DFT (LDA) gives a slab cut parallel to the (0001) plane of Sb (around 15 angstroms thick, outermost antimony swapped out for tin) a density of states within about 0.2 eV of the Fermi level of 0.687 states/eV per atom.

DFT-PBEsol gives a (11-20) slab of rhombohedral CdSnP2 [R3m, rhombohedral] (film thickness 6.2 Å) (remark: doubtful) a density of states within about 0.2 eV of the Fermi level of 0.206 states/eV per atom.

DFT-PBE gives monoclinic IrCo6 [C2/m, monoclinic] a density of states within about 0.2 eV of the Fermi level of 1.272 states/eV per atom, a spin polarisation near the Fermi level of -48.13 % and a largest spin moment on one atom of 1.708 μB.

r²SCAN+D3(BJ) predicts that a 2D slab of monoclinic NbMoS4 [Cm, monoclinic] (2-layer-thick film) has a density of states within about 0.2 eV of the Fermi level of 0.457 states/eV per atom.

DFT-PBEsol predicts that a (100) slab of tetragonal InBi [P4/nmm, tetragonal] (film thickness 4.9 Å) (remark: doubtful) has a density of states within about 0.2 eV of the Fermi level of 0.238 states/eV per atom.

DFT-PBE predicts that a (001) slab of tetragonal CoCu2 [I4/mmm, tetragonal] (film thickness 16.5 Å) has a density of states within about 0.2 eV of the Fermi level of 0.831 states/eV per atom, a spin polarisation near the Fermi level of -60.78 % and a largest spin moment on one atom of 1.661 μB.

DFT-PBEsol predicts that a (110) slab of tetragonal CoAgAl2 [P4/mmm, tetragonal] (film thickness 4.0 Å) has a density of states within about 0.2 eV of the Fermi level of 0.681 states/eV per atom and a largest spin moment on one atom of 0.512 μB.

DFT (LDA) gives orthorhombic CoNiGe2 [Pmc21, orthorhombic] a density of states within about 0.2 eV of the Fermi level of 0.356 states/eV per atom.

DFT (LDA) predicts that a (010) slab of orthorhombic TaAl [Cmmm, orthorhombic] (film thickness 6.3 Å) has a density of states within about 0.2 eV of the Fermi level of 0.661 states/eV per atom.

DFT-PBEsol predicts that the (110) surface of B2 MgAu [Pm-3m] (11.5 Å film) has a density of states within about 0.2 eV of the Fermi level of 0.349 states/eV per atom.

DFT-r2SCAN predicts that a slab cut parallel to the (110) plane of ZnCdO2 (around 9 Å thick, {100} surface in the parent cubic setting, substitutional Mn on the outermost Cd sites) has a density of states within about 0.2 eV of the Fermi level of 0.051 states/eV per atom, a spin polarisation near the Fermi level of 66.15 % and a largest spin moment on one atom of 4.093 μB.

optB88-vdW gives a (110) slab of bcc Cr (film thickness 6.0 Å) (remark: doubtful) a density of states within about 0.2 eV of the Fermi level of 1.203 states/eV per atom.

DFT-PBEsol gives Fe3CoPdNi [Cm] a density of states within about 0.2 eV of the Fermi level of 0.836 states/eV per atom, a spin polarisation near the Fermi level of -56.61 % and a largest spin moment on one atom of 2.688 μB.

DFT-r2SCAN predicts that a (010) slab of orthorhombic IrNiSi2 [Pmc21, orthorhombic] (film thickness 6.0 Å) has a density of states within about 0.2 eV of the Fermi level of 0.556 states/eV per atom.

PW91 predicts that a (100) slab of tetragonal LaFeSi [P4/nmm, tetragonal] (film thickness 12.1 Å) (remark: doubtful) has a density of states within about 0.2 eV of the Fermi level of 1.169 states/eV per atom.

DFT (LDA) gives a (010) slab of orthorhombic TiTaAl4 [Amm2, orthorhombic] (film thickness 5.9 Å) a density of states within about 0.2 eV of the Fermi level of 0.613 states/eV per atom.

DFT (LDA) gives a (110) slab of cubic TaMn2Al [Fm-3m, cubic] (film thickness 8.4 Å) a density of states within about 0.2 eV of the Fermi level of 1.074 states/eV per atom, a spin polarisation near the Fermi level of -39.10 % and a largest spin moment on one atom of 1.954 μB.

WC gives a (11-20) slab of hexagonal MnBi [P63/mmc, hexagonal] (film thickness 8.4 Å) a density of states within about 0.2 eV of the Fermi level of 0.526 states/eV per atom, a spin polarisation near the Fermi level of -15.99 % and a largest spin moment on one atom of 3.918 μB.

DFT-PBEsol predicts that orthorhombic Ni2AuSn [Cmcm, orthorhombic] has a density of states within about 0.2 eV of the Fermi level of 0.531 states/eV per atom.

revPBE gives the (110) surface of MnCoPdNi [Pmm2] (8.5 Å film) a density of states within about 0.2 eV of the Fermi level of 0.884 states/eV per atom, a spin polarisation near the Fermi level of -60.85 % and a largest spin moment on one atom of 3.990 μB.

DFT (LDA) gives a (001) slab of MnP-type CoAs (film thickness 5.9 Å) a density of states within about 0.2 eV of the Fermi level of 0.666 states/eV per atom and a largest spin moment on one atom of 0.000 μB.

DFT-PBEsol predicts that the (100) surface of WMo2 [Fmmm] (7.8 Å film) has a density of states within about 0.2 eV of the Fermi level of 1.166 states/eV per atom.

PW91 predicts that the (010) surface of RhIrO4 [Cmmm] (12.9 Å film) has a density of states within about 0.2 eV of the Fermi level of 0.681 states/eV per atom.

DFT-PBE gives a (110) slab of B2 CoFe (film thickness 4.0 Å) a density of states within about 0.2 eV of the Fermi level of 0.762 states/eV per atom, a spin polarisation near the Fermi level of -55.60 % and a largest spin moment on one atom of 2.785 μB.